Calculations on CdF5InOZn [Pca21] with r2SCAN+rVV10 yield an electrons' distance to the next band at their edge of 1.03 eV, a holes' least distance to the next band, among the states near their edge of 0.00 eV, a hole mass in the lightest direction of 0.57 mₑ, a distance from the holes' edge to the other spin's of 0.00 eV and a holes' distance to the next band at their edge of 0.00 eV.